Calculated properties

Q: What does r²SCAN molecular dynamics give for the recoil ejection of Cl from the surface of hydroxylated monoclinic HfO2(001), with 7.6 bridging OH per nm², then modified (OH replaced by Cl: 0.9 per nm²) (outermost Cl atom with 2 Cl-Hf bonds to the surface, 6.525 eV recoil along the outward surface normal, 1.06 nm² cell, 0 K, single trajectory)?
A: The magnetization integrated over the atomic spheres of the Cl at 8.8 fs is 0.00 μ_B, the magnetization integrated over the atomic spheres of the Cl at 17.8 fs is 0.00 μ_B, the magnetization integrated over the atomic spheres of the Cl at 28.3 fs is 0.00 μ_B, the magnetization integrated over the atomic spheres of the Cl at 38.8 fs is 0.00 μ_B, the magnetization integrated over the atomic spheres of the Cl at 50.8 fs is 0.00 μ_B and the magnetization integrated over the atomic spheres of the Cl at 62.8 fs is 0.00 μ_B.